DFT results

HSE06 with spin-orbit coupling gives BaSi2O2N2 (Cmc21, no. 36) a difference between the direct and fundamental band gaps (HSE06+SOC) of 0.04 eV and a spin–orbit lowering of the HSE06 gap Eg of 0.00 eV.

r2SCAN meta-GGA predicts that BaNbF6 (P-1, no. 2) (remark: the magnetic order is undecided) has a largest atomic magnetic moment of 0.46 Bohr magnetons, a magnetic polarization J of 0.00 T and a FM stabilisation energy against the most favourable competing order of 0.0 meV per magnetic atom.

r2SCAN meta-GGA predicts that BaY2MgO5 (Immm, no. 71) has a density ρ of 5.63 g/cm^3, an energy relative to competing phases of 21 meV atom⁻¹ and an E_coh of 6.34 eV per atom.

GGA-PBEsol gives AgBe71 (P-62m) a formation energy from the elements of 0.01 eV per atom.

r2SCAN+rVV10 gives the (001) surface of CsRh2B2 (I4/mmm, no. 139) a surface formation energy of 0.43 J/m2.

r2SCAN+rVV10 gives LiTl2CoCl6 (Fm-3m) a formation energy from the elements of -1.28 eV per atom.

VASP (PBE, half hole) predicts that the HO–Si–NH–Si(O)–Cl surface dimer has a shift of the oxygen 1s core level of -0.53 eV, a Si 2p chemical shift for the left atom of 1.32 eV and a ΔEB(Si 2p) of the right atom of 2.01 eV.

GGA-PBE gives the (110) surface of SrAu (Pm-3m) a workfunction of 2.66 eV.

r2SCAN meta-GGA gives NiPtSi (Pnma, no. 62) a magnetic moment of 0.00 μB per atom.

r2SCAN meta-GGA predicts that Tm3Cu4Ge4 (Immm, no. 71) has a density ρ of 9.41 g/cm^3, an energy relative to competing phases of -36 meV atom⁻¹ and a DOS at the Fermi level of 0.19 per eV per atom.

r2SCAN+rVV10 predicts that Li4PbS4 (I-42m) has a volume per atom of 21.7 Å3/atom.

Our DFT code (PBEsol) gives Si: silicon with 1 B and 1 P added, and 4 Si removed, structure 8fe38b an E − E_initial of -0.66 eV.